Relaxed structures from a DFT study of one Ne atom in amorphous Ta2O5

They can include metastable forms, forms that only their symmetry keeps from distorting, and reference structures, such as a clean host or a free molecule. Many lattices were held, and may come from another functional. Learned potentials proposed many of the starting structures, and made any amorphous part.

A cell of the film with one added Ne (1 Ne, 75 O and 30 Ta atoms), relaxed in r2SCAN+rVV10:
106
Lattice="11.3872 -0.148 0.0195 -0.149 11.5945 -0.032 0.0188 -0.0316 11.5878" pbc="T T T"
O 8.237 4.23 0.047
O 1.118 0.938 0.145
O 10.636 3.237 0.064
Ta 2.931 8.56 0.123
O 10.387 6.189 0.256
O 7.471 10.527 0.37
Ta 6.427 4.96 0.47
O 4.799 8.729 0.462
O 2.498 10.338 0.51
O 1.049 7.997 0.726
O 9.681 8.663 1.102
Ta 9.798 4.739 1.157
O 1.697 3.421 1.318
O 8.734 2.283 1.593
O 6.306 3.434 1.602
O 5.441 6.123 1.559
O 3.654 1.003 1.718
Ta 8.302 9.718 1.806
O 7.028 8.325 1.963
O 3.131 7.96 2.15
Ta 5.167 7.931 2.246
O 9.769 11.034 2.381
O 8.591 5.351 2.549
O 10.962 4.169 2.553
O 0.7 9.683 2.744
Ta 1.193 7.77 2.781
Ta 7.309 2.436 2.928
O 6.646 0.754 2.974
Ta 1.415 4.113 3.018
O 1.836 5.888 3.057
O 10.812 6.914 3.058
O 5.01 9.745 3.146
O 1.279 0.812 3.156
Ta 3.045 1.399 3.527
O 3.16 3.226 3.51
Ta 11.189 10.965 3.534
O 7.724 10.255 3.607
O 5.434 7.264 4.061
O 8.744 2.301 4.216
Ta 9.391 6.185 4.234
Ta 6.043 10.8 4.225
O 4.606 0.553 4.323
O 6.241 3.385 4.257
O 8.239 7.708 4.491
O 0.706 3.154 4.568
O 1.551 8.115 4.617
O 9.916 4.527 5.091
O 11.06 9.806 5.116
O 10.63 0.567 5.199
Ta 10.326 2.661 5.185
O 7.612 5.538 5.208
O 2.691 1.322 5.486
Ta 6.633 7.293 5.509
O 10.516 6.968 5.625
O 6.192 9.274 5.564
Ta 6.258 4.22 5.938
O 6 -0.021 6.17
Ta 0.484 8.26 6.199
Ta 4.39 1.161 6.309
O 5.5 5.884 6.394
O 4.936 2.925 6.629
Ta 10.144 10.732 6.658
O 8.321 10.618 6.779
O 10.076 2.646 7.017
O 7.586 3.577 7.065
O 1.811 9.655 7.115
O 1.33 6.928 7.212
Ne 1.729 3.22 7.315
O 7.201 8.006 7.376
O 10.557 9.029 7.363
Ta 6.55 9.962 7.483
O 3.775 0.385 7.845
O 4.701 9.626 7.813
Ta 9.16 4.044 8.088
O 10.996 -0.057 8.219
O 10.903 4.871 8.25
O 2.996 5.413 8.447
Ta 2.968 10.189 8.412
O 6.756 0.009 8.643
O 8.265 5.724 8.558
Ta 1.071 5.886 8.791
O 5.51 6.915 9.091
Ta 7.509 7.299 9.37
O 8.911 2.961 9.509
O 6.897 9.344 9.468
O 0.475 2.106 9.572
O 1.994 11.385 9.67
Ta 4.25 5.785 9.758
O 0.497 7.318 9.783
O 2.91 8.891 9.8
Ta 0.215 0.22 10.035
O 9.196 7.942 9.994
O 1.417 4.697 10.315
Ta 6.433 11.14 10.413
O 11.187 9.818 10.6
O 5.273 4.428 10.669
O 4.605 11.379 10.677
O 3.054 2.289 10.775
O 9.905 0.578 10.909
O 7.226 1.27 10.968
Ta 1.268 2.994 11.046
O 7.148 6.494 11.043
O 3.305 6.619 11.068
Ta 10.725 8.059 11.138
Ta 8.918 2.112 11.283
Ta 3.092 0.514 11.564

A cell of the film with one added Ne (1 Ne, 75 O and 30 Ta atoms), relaxed in r2SCAN+rVV10:
106
Lattice="11.3872 -0.148 0.0195 -0.149 11.5945 -0.032 0.0188 -0.0316 11.5878" pbc="T T T"
O 8.208 4.284 0.042
O 10.617 3.288 0.06
O 1.1 0.975 0.164
Ta 2.914 8.608 0.156
O 10.355 6.231 0.287
O 7.483 10.568 0.387
Ta 6.411 5.016 0.498
O 4.786 8.786 0.483
O 2.478 10.385 0.538
O 1.034 8.034 0.749
O 9.679 8.71 1.139
Ta 9.769 4.767 1.173
O 1.661 3.403 1.353
O 8.741 2.389 1.609
O 6.29 3.493 1.631
O 5.435 6.192 1.588
O 3.654 1.049 1.737
Ta 8.309 9.777 1.837
O 7.026 8.39 1.995
O 3.121 8.033 2.19
Ta 5.162 8 2.265
O 9.79 11.083 2.407
O 10.94 4.21 2.566
O 8.558 5.377 2.564
Ta 1.171 7.794 2.805
O 0.705 9.71 2.792
O 6.681 0.796 2.944
Ta 7.309 2.491 2.943
Ta 1.392 4.146 3.029
O 1.829 5.919 3.013
O 10.787 6.945 3.085
O 5.038 9.838 3.148
O 1.308 0.836 3.204
Ta 3.071 1.469 3.549
O 3.155 3.296 3.524
O 7.746 10.316 3.648
Ta 11.204 11.006 3.572
O 5.402 7.341 4.084
O 8.737 2.324 4.236
Ta 9.361 6.221 4.248
Ta 6.064 10.879 4.241
O 4.678 0.713 4.338
O 6.236 3.414 4.29
O 8.217 7.753 4.495
O 0.694 3.203 4.592
O 1.484 8.07 4.657
Ne 2.951 10.182 4.82
O 9.89 4.558 5.098
O 10.626 0.603 5.225
Ta 10.314 2.697 5.208
O 7.587 5.59 5.221
O 11.069 9.843 5.158
O 2.707 1.392 5.506
Ta 6.614 7.352 5.523
O 6.186 9.336 5.575
O 10.46 6.99 5.669
Ta 6.241 4.275 5.958
O 5.983 0.023 6.201
Ta 0.433 8.274 6.242
Ta 4.392 1.228 6.343
O 5.477 5.941 6.4
O 4.932 2.99 6.686
Ta 10.124 10.767 6.686
O 8.299 10.674 6.805
O 10.06 2.688 7.038
O 7.577 3.637 7.078
O 1.759 9.663 7.181
O 1.297 6.951 7.253
O 7.181 8.056 7.39
O 10.499 9.056 7.39
Ta 6.526 10.01 7.501
O 4.677 9.661 7.822
O 3.753 0.415 7.852
Ta 9.146 4.087 8.11
O 10.981 -0.025 8.244
O 10.902 4.881 8.293
Ta 2.946 10.225 8.437
O 2.967 5.411 8.476
O 8.266 5.772 8.58
O 6.736 0.05 8.677
Ta 1.056 5.915 8.836
O 5.497 6.927 9.09
Ta 7.49 7.346 9.387
O 8.877 2.991 9.519
O 6.868 9.38 9.491
O 0.48 2.145 9.58
O 1.982 11.427 9.694
Ta 4.231 5.813 9.775
O 0.473 7.357 9.813
O 2.9 8.939 9.834
O 9.172 7.989 10.026
Ta 0.203 0.256 10.06
O 1.408 4.754 10.381
Ta 6.418 11.171 10.443
O 11.168 9.858 10.624
O 5.251 4.472 10.706
O 4.591 11.418 10.706
O 3.04 2.332 10.802
O 9.893 0.634 10.925
O 7.208 1.305 11.008
Ta 1.247 3.032 11.065
O 7.119 6.55 11.059
O 3.301 6.673 11.079
Ta 10.705 8.097 11.164
Ta 8.893 2.16 11.293
Ta 3.079 0.559 11.587

A cell of the film with one added Ne (1 Ne, 75 O and 30 Ta atoms), relaxed in r2SCAN+rVV10:
106
Lattice="11.1904 -0.1699 0.1447 -0.1699 11.0845 -0.0022 0.1446 -0.0031 11.2043" pbc="T T T"
O 7.994 1.133 0.299
O 1.657 4.672 0.545
Ta 5.527 8.949 0.554
Ta 0.657 6.263 0.855
O 9.151 8.605 0.852
O 2.694 7.302 1.057
O 5.721 1.484 1.228
O 0.44 8.214 1.32
O 4.014 9.98 1.263
O 6.814 10.17 1.304
Ta 2.3 9.152 1.487
O 3.512 2.643 1.586
O 10.164 5.566 1.598
Ta 4.506 6.124 1.577
O 0.811 10.47 2.01
O 9.099 10.781 1.978
O 5.176 7.853 2.118
Ta 10.259 9.181 2.299
Ta 7.613 0.871 2.387
O 5.895 5.179 2.351
O 7.496 2.812 2.527
Ta 4.542 1.669 2.87
O 3.334 5.508 2.933
O 0.89 6.156 2.884
O 0.483 1.549 3.144
O 6.099 0.505 3.45
O 10.142 3.544 3.379
O 9.711 7.675 3.413
O 2.354 9.25 3.443
O 8.237 5.355 3.598
Ta 10.177 5.455 3.55
O 3.092 0.795 3.699
Ta 6.825 4.14 3.718
Ta 1.354 0.012 3.91
O 8.787 1.061 3.949
O 5.064 3.075 3.887
O 10.627 9.764 4.245
Ta 2.195 5.786 4.433
Ta 10.291 2.017 4.465
O 4.601 9.615 4.819
O 0.371 4.979 4.878
O 7.871 9.236 5.027
O 7.579 3.107 5.209
O 3.86 6.846 5.196
O 1.51 7.434 5.158
Ta 2.997 8.691 5.343
O 9.819 6.305 5.389
Ta 9.447 8.261 5.388
O 0.533 1.074 5.451
O 2.718 4.313 5.491
O 6.125 5.086 5.583
O 1.737 10.233 5.744
Ta 6.168 9.856 5.9
O 7.18 0.471 6.142
O 10.098 2.992 6.076
O 5.915 7.956 6.228
Ta 10.469 4.803 6.704
Ta 5.202 6.305 6.721
O 10.663 8.88 6.734
O 9.712 0.12 6.87
Ta 0.163 10.857 6.928
Ta 7.179 3.603 6.962
O 8.454 7.594 7.002
O 3.32 8.653 7.231
O 4.794 10.824 7.164
O 3.097 2.16 7.339
O 5.627 2.496 7.256
O 8.696 4.797 7.347
Ta 2.581 3.979 7.423
O 0.736 4.129 7.528
O 3.603 5.645 7.517
O 11.136 6.368 7.724
Ta 8.113 0.457 7.837
O 7.101 9.665 7.77
O 8.137 2.351 8.06
O 6.05 4.839 8.09
Ta 4.57 1.216 8.191
O 0.567 0.988 8.39
O 5.901 7.124 8.55
O 0.934 9.669 8.535
Ta 7.76 7.992 8.678
Ta 0.133 7.785 8.887
O 3.103 0.096 9.038
Ta 3.062 9.185 9.051
O 6.394 0.793 9.212
O 2.811 3.959 9.32
O 9.587 8.386 9.302
O 2.075 7.638 9.39
O 8.761 10.936 9.423
O 7.921 6.294 9.794
Ta 6.236 5.574 9.902
Ta 1.216 0.304 10.059
O 4.6 2.22 10.138
Ne 10.202 3.379 10.148
O 4.601 9.085 10.084
O 7.243 9.037 10.392
O 6.903 3.796 10.482
O 11.186 6.471 10.517
Ta 6.495 1.992 10.717
O 1.824 1.862 10.883
O 2.038 9.85 10.884
O 10.656 10.707 11.022
Ta 3.058 3.374 11.095
O 4.53 4.882 11.213
O 5.726 6.986 11.169
Ta 8.678 10.228 11.2

A cell of the film with one added Ne (1 Ne, 75 O and 30 Ta atoms), relaxed in r2SCAN+rVV10:
106
Lattice="11.1904 -0.1699 0.1447 -0.1699 11.0845 -0.0022 0.1446 -0.0031 11.2043" pbc="T T T"
O 8 1.145 0.299
O 1.673 4.675 0.548
Ta 5.527 8.945 0.539
O 9.22 8.639 0.797
Ta 0.67 6.26 0.86
O 2.703 7.303 1.06
O 5.723 1.486 1.226
Ne 7.808 6.615 1.313
O 0.451 8.207 1.334
O 4.019 9.972 1.262
O 6.816 10.172 1.285
Ta 2.301 9.154 1.483
O 3.51 2.639 1.591
O 10.186 5.533 1.601
Ta 4.5 6.12 1.571
O 0.81 10.472 2.006
O 9.092 10.774 1.984
O 5.201 7.841 2.101
Ta 10.268 9.187 2.299
Ta 7.614 0.872 2.387
O 5.871 5.165 2.372
O 7.493 2.809 2.532
Ta 4.544 1.663 2.87
O 3.325 5.506 2.928
O 0.891 6.162 2.893
O 0.481 1.545 3.144
O 6.101 0.494 3.445
O 10.147 3.532 3.38
O 9.696 7.679 3.395
O 2.35 9.251 3.441
O 8.244 5.336 3.619
Ta 10.185 5.439 3.552
O 3.094 0.79 3.698
Ta 6.819 4.135 3.727
Ta 1.355 0.012 3.91
O 5.062 3.059 3.9
O 8.786 1.058 3.951
O 10.632 9.764 4.245
Ta 2.198 5.782 4.434
Ta 10.29 2.008 4.472
O 4.597 9.615 4.811
O 0.377 4.965 4.878
O 7.869 9.24 5.016
O 7.573 3.095 5.215
O 3.862 6.846 5.185
O 1.512 7.43 5.161
Ta 2.994 8.691 5.338
O 9.84 6.309 5.383
Ta 9.444 8.259 5.378
O 0.537 1.074 5.451
O 2.723 4.311 5.494
O 6.124 5.082 5.58
O 1.737 10.231 5.744
Ta 6.167 9.855 5.889
O 7.179 0.471 6.137
O 10.095 2.992 6.077
O 5.914 7.956 6.211
Ta 10.472 4.802 6.702
Ta 5.197 6.307 6.71
O 10.655 8.881 6.724
O 9.711 0.127 6.863
Ta 0.16 10.853 6.925
Ta 7.18 3.601 6.963
O 8.444 7.587 6.982
O 3.32 8.65 7.227
O 4.795 10.822 7.157
O 3.102 2.166 7.345
O 5.632 2.488 7.256
O 8.697 4.802 7.338
Ta 2.581 3.983 7.428
O 0.734 4.124 7.532
O 3.596 5.654 7.511
O 11.146 6.364 7.725
Ta 8.109 0.458 7.828
O 7.099 9.662 7.761
O 8.14 2.351 8.061
O 6.035 4.834 8.079
Ta 4.573 1.212 8.189
O 0.573 0.988 8.377
O 5.894 7.125 8.53
O 0.93 9.664 8.533
Ta 7.758 7.988 8.662
Ta 0.138 7.777 8.891
O 3.103 0.094 9.028
Ta 3.061 9.188 9.044
O 6.396 0.791 9.212
O 2.822 3.971 9.322
O 9.586 8.367 9.272
O 2.082 7.638 9.396
O 8.758 10.924 9.413
O 7.902 6.289 9.778
Ta 6.216 5.573 9.886
Ta 1.216 0.313 10.053
O 4.6 2.216 10.137
O 4.605 9.107 10.071
O 7.254 9.018 10.392
O 6.898 3.798 10.471
O 11.188 6.473 10.527
Ta 6.499 1.994 10.716
O 1.83 1.867 10.877
O 2.033 9.855 10.883
O 10.649 10.766 11.011
Ta 3.068 3.369 11.095
O 5.668 6.986 11.132
O 4.541 4.862 11.221
Ta 8.676 10.24 11.194

A cell of the film with one added Ne (1 Ne, 75 O and 30 Ta atoms), relaxed in r2SCAN+rVV10:
106
Lattice="11.1904 -0.1699 0.1447 -0.1699 11.0845 -0.0022 0.1446 -0.0031 11.2043" pbc="T T T"
O 4.365 4.882 0.113
O 5.674 6.976 0.08
O 8.049 0.984 0.178
O 1.689 4.627 0.648
Ta 5.554 8.929 0.577
Ta 0.66 6.219 0.832
O 9.18 8.549 0.816
O 2.728 7.298 1.034
O 5.841 1.266 1.116
O 0.486 8.189 1.257
O 6.939 10.022 1.307
O 4.064 10.059 1.341
O 3.548 2.366 1.485
Ta 2.342 9.146 1.476
O 10.181 5.509 1.559
Ta 4.469 6.144 1.65
O 9.203 10.755 1.896
O 0.843 10.443 1.966
O 5.123 7.883 2.173
Ta 10.296 9.117 2.24
Ta 7.717 0.697 2.304
O 7.714 2.663 2.258
O 5.837 5.114 2.396
Ta 4.578 1.304 2.678
O 0.849 6.194 2.882
O 3.284 5.571 3
O 0.457 1.524 3.109
O 6.245 0.245 3.415
O 10.149 3.522 3.395
Ta 6.958 3.914 3.396
O 8.218 5.303 3.392
O 9.724 7.647 3.38
O 2.327 9.187 3.427
O 5.289 2.716 3.537
Ta 10.138 5.449 3.536
O 3.084 0.705 3.675
Ta 1.322 0.003 3.875
O 8.802 1.044 3.918
O 10.634 9.749 4.19
Ta 10.291 1.996 4.481
Ta 2.083 5.873 4.469
Ne 4.776 4.547 4.793
O 4.523 9.704 4.751
O 0.287 5.048 4.881
O 7.878 9.278 4.942
O 7.339 3.416 5.191
O 3.803 6.934 5.22
O 1.439 7.509 5.21
Ta 9.411 8.269 5.348
Ta 2.978 8.758 5.34
O 0.583 1.119 5.423
O 9.66 6.278 5.356
O 2.537 4.411 5.574
Ta 6.174 10.041 5.719
O 1.714 10.252 5.756
O 9.992 3.055 6.035
O 7.199 0.626 6.081
O 6.324 5.501 6.267
O 5.851 8.228 6.26
Ta 10.397 4.833 6.734
O 10.557 8.994 6.698
O 9.739 0.327 6.769
Ta 5.054 6.652 6.871
Ta 0.139 10.912 6.909
O 8.427 7.64 6.962
O 4.792 10.93 7.017
O 5.571 2.56 7.142
Ta 7.069 3.776 7.063
O 3.396 8.62 7.26
O 3.061 2.23 7.386
Ta 2.506 4.029 7.491
O 8.705 4.807 7.501
O 0.639 4.187 7.593
O 3.609 5.617 7.595
O 11.086 6.475 7.676
O 7.15 9.775 7.658
Ta 8.13 0.555 7.778
Ta 4.593 1.262 8.125
O 8.03 2.432 8.151
O 0.592 1.018 8.375
O 0.942 9.667 8.496
O 6.049 4.541 8.583
O 5.924 7.118 8.613
Ta 7.706 8.06 8.611
Ta 0.091 7.812 8.903
O 3.151 0.089 8.997
O 6.377 0.8 9.13
Ta 3.062 9.173 9.072
O 9.553 8.45 9.325
O 8.828 10.94 9.3
O 2.722 3.967 9.392
O 2.045 7.65 9.397
O 8.001 6.358 9.752
Ta 1.274 0.323 10.023
O 4.699 2.304 10.12
Ta 6.433 5.489 10.121
O 4.579 9.041 10.148
O 7.208 9.089 10.315
O 11.197 6.423 10.486
Ta 6.578 1.98 10.666
O 1.838 1.865 10.86
O 7.048 3.796 10.9
O 2.097 9.872 10.88
O 10.713 10.64 10.941
Ta 3.114 3.382 11.125
Ta 8.763 10.164 11.061

A cell of the film with one added Ne (1 Ne, 75 O and 30 Ta atoms), relaxed in r2SCAN+rVV10:
106
Lattice="11.1904 -0.1699 0.1447 -0.1699 11.0845 -0.0022 0.1446 -0.0031 11.2043" pbc="T T T"
O 7.972 1.101 0.31
O 1.626 4.636 0.547
Ta 5.49 8.94 0.543
Ta 0.642 6.241 0.852
O 9.127 8.574 0.863
O 2.637 7.254 1.023
O 5.7 1.448 1.226
O 3.979 10.003 1.223
O 0.418 8.19 1.33
O 6.791 10.131 1.323
Ta 2.294 9.116 1.483
O 3.499 2.625 1.585
O 10.144 5.559 1.607
Ta 4.463 6.094 1.569
O 0.812 10.436 2.007
O 9.081 10.753 1.984
O 5.014 7.866 2.088
Ta 10.243 9.151 2.303
Ta 7.594 0.842 2.392
O 5.871 5.192 2.374
O 7.462 2.785 2.522
Ta 4.524 1.642 2.867
O 3.307 5.473 2.93
O 0.881 6.137 2.887
O 0.476 1.51 3.135
O 10.17 3.516 3.361
O 9.683 7.659 3.424
O 2.358 9.217 3.437
O 6.082 0.484 3.458
O 8.247 5.269 3.606
Ta 10.173 5.43 3.554
O 3.084 0.764 3.699
Ta 6.795 4.107 3.716
Ne 6.858 7.421 3.683
Ta 1.346 -0.019 3.906
O 8.775 1.05 3.946
O 5.035 3.053 3.886
O 10.629 9.737 4.249
Ta 2.181 5.764 4.438
Ta 10.288 1.996 4.454
O 4.607 9.594 4.826
O 0.363 4.958 4.884
O 7.899 9.278 5.093
O 7.531 3.076 5.213
O 3.859 6.826 5.193
O 1.506 7.413 5.164
Ta 2.998 8.67 5.334
O 0.529 1.057 5.447
O 9.808 6.285 5.39
Ta 9.445 8.25 5.403
O 2.708 4.29 5.494
O 6.113 5.077 5.596
O 1.735 10.211 5.742
Ta 6.159 9.856 5.929
O 10.073 2.975 6.06
O 7.16 0.478 6.169
O 5.909 7.951 6.254
Ta 10.449 4.783 6.702
Ta 5.192 6.294 6.735
O 10.663 8.866 6.746
O 9.71 0.112 6.88
Ta 0.16 10.847 6.929
Ta 7.155 3.585 6.966
O 8.449 7.577 7.011
O 3.315 8.631 7.224
O 4.78 10.803 7.179
O 3.075 2.133 7.346
O 5.599 2.486 7.273
O 8.676 4.778 7.338
Ta 2.566 3.956 7.424
O 0.719 4.107 7.523
O 3.591 5.621 7.518
O 11.106 6.346 7.73
O 7.1 9.659 7.787
Ta 8.113 0.451 7.851
O 8.119 2.345 8.078
O 6.041 4.827 8.103
Ta 4.551 1.2 8.205
O 0.561 0.965 8.399
O 0.927 9.652 8.534
O 5.892 7.108 8.571
Ta 7.749 7.979 8.683
Ta 0.115 7.77 8.883
Ta 3.041 9.158 9.039
O 3.094 0.07 9.052
O 6.38 0.774 9.22
O 2.788 3.934 9.321
O 9.572 8.384 9.313
O 2.057 7.606 9.359
O 8.752 10.931 9.44
O 7.928 6.275 9.791
Ta 6.243 5.559 9.916
Ta 1.202 0.268 10.068
O 4.585 2.201 10.142
O 4.581 9.043 10.075
O 7.222 9.027 10.393
O 6.889 3.778 10.505
O 11.172 6.461 10.518
Ta 6.479 1.971 10.724
O 1.811 1.827 10.892
O 2.011 9.8 10.876
O 10.641 10.671 11.032
Ta 3.033 3.348 11.096
O 4.505 4.866 11.207
O 5.754 6.962 11.201
Ta 8.661 10.199 11.208
